formula, system, theory, remark, result
bare monoclinic HfO2(-111), "etch step COF2(g) → COF (on 1 Hf and 1 O) + F (on 1 Hf) (COF2 breaking its C-F bond), 1.31 nm² cell", r²SCAN+rVV10, not checked against measurements, "adsorption energy E_ads prior to reaction, with negative values for exothermic adsorption -0.85 eV; ΔE from the separated reactants to the product -3.14 eV"
Pca2_1 Hf0.5Zr0.5O2 (001) slab in vacuum (2 cation layers), "polar axis c, Hf and Zr in alternate planes, 1×2 cell, with 1 × (O²⁻ added on the positive face and O²⁻ taken off on the negative face) per 53 Å² cell, faces named by its polarization as cut", r²SCAN+rVV10, "not checked against measurements; the film left that phase as it relaxed, and what it became depends on the search", half the slab's total excess 2D stress along the 5.04 Å lattice vector (tensile positive) -0.57 N/m; excess stress per surface transverse to the 5.04 Å cell edge (positive values tensile) 0.81 N/m; absolute excess shear stress per surface along the 5.04 Å lattice vector 0.00 N/m